First-principles data

Task: estimate the r²SCAN molecular dynamics result for the recoil ejection of SiCl from the surface of HCl-modified H-Si(111) (originally one H on each top Si, 0.9 HCl/nm² added) (single 9.623 eV recoil event, entire SiCl fragment knocked perpendicularly away from the surface, initially held by 3 Si–Si bonds with its Si atom 2.24 Å lower than the highest atom, lateral cell area 1.15 nm², 0 K).
Answer: gain in potential energy (at 124.09 fs) 7.09 eV

Task: estimate the optB88-vdW//r²SCAN+rVV10 result for tricarbonyl(trimethylenemethane)ruthenium adsorbed on a full inhibitor layer of acetic acid (bound by AcOH → C2H3O2* + ½ H2; 7.6 per nm²), less one molecule per cell, on bare Ru(0001) (1.57 nm² cell) (remark: not checked against measurements; the inhibitors move aside, over an unknown barrier).
Answer: molecular adsorption energy (negative if bound) -0.59 eV

Task: estimate the RPBE//rev-vdW-DF2 result for cyclo[CH(SiCl₃)CHCHCHCH]* → cyclo[CH(SiCl₂)CHCHCHCH]* + Cl* on Ru/Si-terminated CsCl-type RuSi(110) (remark: DFT didn't follow the whole path).
Answer: activation barrier from the adsorbed reactant 2.01 eV and energy of the transition state relative to the gas-phase reactant 2.06 eV

Task: estimate the r2SCAN result for an In atom (bonded to 6 O; 2.92 Å from the defect) at interstitial H (charge -1; as a hydroxyl; nearest metals Zn at 2.5 Å, Zn at 2.6 Å, In at 2.6 Å, In at 2.8 Å and Ga at 2.9 Å) in amorphous-phase InGaZnO₄ (remark: not checked against measurements; a learned potential made the glass; metals trap two of the electrons, and in HSE06 such forms are almost never as stable as charge +1; includes a lasting rearrangement of the glass; without the cell's charged background, about 0.2 eV higher per unit of positive charge; with the core hole its sign may differ).
Answer: initial-state In 1s binding-energy shift (relative to its element's mean in the defect-free film) -0.15 eV and initial-state In 1s binding-energy shift (relative to the same atom without the defect) -0.10 eV

Task: estimate the r²SCAN+rVV10 result for a coherent epitaxial Nb film on Al(110) (2 ML film).
Answer: work function 3.80 eV, shortest distance from the first layer to substrate Al 2.81 Å, magnitude of the top layer's Hirshfeld spin moment per atom 0.59 μB and top layer's d-band centre relative to the Fermi level 0.70 eV

Q: What does r²SCAN+rVV10 give for the reaction [C5H9O2]* + MoCl5 → Cl* + [C5H9O2]MoCl4 at a full inhibitor layer of pivalic acid (bound by tBuCOOH + OH* → C5H9O2* + H2O; 3.6 per nm²), less one molecule per cell, on amorphous Al₂O₃ surface with an OH density of 7.2 nm⁻² (1.11 nm² periodic slab model) (remark: not checked against measurements; from a constrained structure, not a true saddle; one patch of a glass that a learned potential made; the slab has a lower form)?
A: The transition-state energy (relative to the separated reactants) is 0.36 eV and the activation barrier (from the adsorbed state) is 1.14 eV.

Q: What does PBEsol on r²SCAN+rVV10 geometries give for Be-doped rock-salt MgO (4 Be replacing Mg in 16 formula units) (one quasi-random cell, (001) film clamped to the lattice of TiN, space group P1, pseudocubic axes a ≤ b) (remark: this method missed its lab check)?
A: The optical permittivity along a is 3.19, the optical permittivity along b is 3.20 and the optical permittivity along c is 3.16.

Q: What does DD-RSH-CAM give for an Arᵢ center in monoclinic hafnia?
A: The distance from the Ar atom to its nearest neighbour, O (charge +2) is 2.46 Å, the distance from the Ar atom to its nearest neighbour, O (charge 0) is 2.33 Å and the distance from the Ar atom to its nearest neighbour, O (charge -1) is 2.37 Å.

Q: What does RPBE//r²SCAN+rVV10 give for a neutral Sn atom on Si's site in H-passivated Si(110) (computational cell spanning 1.25 nm^2) (remark: r2SCAN+rVV10 missed its lab check)?
A: The segregation energy from the sixth atomic layer to the top atomic layer (negative if favourable) is 0.04 eV, the segregation energy from the sixth atomic layer to the second atomic layer (negative if favourable) is -0.10 eV, the segregation energy from the sixth atomic layer to the third atomic layer (negative if favourable) is -0.02 eV and the segregation energy from the sixth atomic layer to the fourth atomic layer (negative if favourable) is -0.01 eV.

Q: What does optB88-vdW//rev-vdW-DF2 give for MoONCl₃/β-Mo₂N(001) (mixed Mo/N termination) (remark: the same calculation in rev-vdW-DF2 missed its lab check; some starts fell apart, so it may be short-lived)?
A: The formation energy (against Mo(s), HCl(g), NH3(g), H2O(g) and H2(g)) is -5.56 eV.

Q: What does r²SCAN+rVV10 give for a surface Si atom (bonded to O and 2 C, and to C of the adsorbate; 1.4 Å below the adsorbate-free surface's top heavy atom) beside reacted 3-hexyne (turned into C7H13 (with CH3 from the slab, on Si)) on α-cristobalite SiO2(101) with 2.4 OSiMe3 and 2.4 OH per nm² (coverage 0.61 per nm²) (remark: one of several forms of this termination; other products may be lower)?
A: The bond length Si-O is 1.68 Å, the shortest bond length Si-C is 1.87 Å, the longest bond length Si-C is 1.88 Å and the bond length Si-C (to the adsorbate) is 1.87 Å.

Task: estimate the r²SCAN-D4//ωB97X-D3(BJ) result for the reactant complex of the gas-phase reaction Al(CH3CH(CH3)O)(CH3)2 + Si(NH2)4 → Al(NHSi(NH2)3)(CH3)2 + CH3CH(CH3)OH (singlet; second reactant: a molecular model of an amino group; surface modeled: silicon nitride) (remark: not checked against measurements).
Answer: enthalpy at 298 K relative to the separated reactants -119.7 kJ/mol

Task: estimate the scalar-relativistic ωB97M-V result for an isolated pair of neutral Rb and Ir atoms (lowest electronic state found, relative to the separate atoms) (remark: not checked against measurements).
Answer: interaction energy (0.35 Å apart) 9674.2 eV, interaction energy (0.4 Å apart) 6659.0 eV, interaction energy (0.45 Å apart) 4689.8 eV, interaction energy (0.5 Å apart) 3328.3 eV, interaction energy (0.6 Å apart) 1761.0 eV and interaction energy (0.7 Å apart) 1011.0 eV

Task: estimate the CCSD(T)//PBE0-D3(BJ) result for the gas-phase reaction NbOF3 → NbOF2 + F (remark: not checked against measurements).
Answer: bond dissociation enthalpy at 298 K 598.4 kJ/mol

Q: What does r2SCAN give for an O vacancy holding one H in amorphous In-Ga oxide (In:Ga = 1:5) (charge +1, with H bonded to Ga at 1.63 Å, Ga at 1.75 Å, and 2.43 Å from the nearest O) (remark: a learned potential made the glass; this method's wavenumbers just missed their lab check)?
A: The highest harmonic wavenumber of H is 1750 cm-1 and the Bader charge of H is -0.47 e.

Task: estimate the vdW-DF2 result for Cl2 adsorbed on bare Co(0001) (coverage 1.19 per nm², reacted: split into 2 × Cl (on Co), 1 Cl-Cl bond opened).
Answer: shortest bond from adsorbate Cl to surface Co 2.43 Å

Q: What does r²SCAN+rVV10//rev-vdW-DF2 give for decomposition of adsorbed CH₂C to adsorbed CH₂ and adsorbed atomic carbon on Al/Ni-terminated NiAl(110) (remark: not checked against measurements)?
A: The reaction energy (each species adsorbed separately) is 0.72 eV.

Q: What does optB88-vdW//r²SCAN+rVV10 give for HfCl4 adsorbed on a full inhibitor layer of diethyl disulfide (bound by Et2S2 → 2 C2H5S*; 2.7 per nm²), less one molecule per cell, on bare (110) face of tungsten (1.48 nm² periodic slab model) (remark: not checked against measurements; it binds more strongly between the inhibitors)?
A: The molecular adsorption energy (negative if bound) is -0.71 eV.

Q: What does r²SCAN+rVV10 give for a single Mo adatom on Rh(111) covered by one pseudomorphic Co layer (remark: this method missed its lab check on metal adatoms; the adatom is metastable, as it's lower once it enters or rearranges the surface; it's partly embedded in the top layer; the added element's arrangement is assumed)?
A: The adsorption energy from the free atom (negative if bound) is -4.298 eV.

Q: What does optB88-vdW//rev-vdW-DF2 give for the elementary step CH₃NC(CH₃)N* + * → CH₃C(N)NCH₂* + H* on Cu(111) (remark: the same calculation in rev-vdW-DF2 missed its lab check)?
A: The activation barrier from the adsorbed reactant is 1.29 eV.

Q: What does LDA give for w-GaN:Sc with Sc at 16.7% of cation sites ((0001) layer biaxially strained by 0%, one Ga₄₀Sc₈N₄₈ quasirandom cell, no configurational averaging) (remark: not checked against measurements)?
A: The longitudinal sound speed along c at open circuit is 7.54 km/s.

Q: What does r²SCAN+rVV10 give for one Mn atom on free-standing monolayer 1H-WSe2 with one Se vacancy in the upper face (remark: not checked against measurements; assumes that the spin changes freely)?
A: The barrier to pass through the sheet from where it lands (from above) is 3.63 eV and the barrier to pass through the sheet from where it lands (from below) is 1.38 eV.

Q: What does PBE0-D3(BJ) give for gaseous Ru(tfac)3 (tfac: trifluoroacetylacetonato)?
A: The dipole moment is 3.70 D, the HOMO energy is -6.48 eV, the computed HOMO-LUMO gap is 3.18 eV, the zero-point energy is 715.9 kJ/mol, the standard entropy at 298 K is 827 J/(mol K) and the harmonic wavenumber of the strongest infrared band is 1335 cm-1.

Task: estimate the HSE06 on r²SCAN geometries result for Si-doped InP (F-43m, 7.3×10²⁰ cm⁻³, 3.7% of P sites substituted) (without spin-orbit coupling, r2SCAN+rVV10 cell size and shape kept as before doping, periodically spaced neutral dopants) (remark: this method missed its lab check).
Answer: computed change in the band gap on doping (between the host-like band edges) -0.153 eV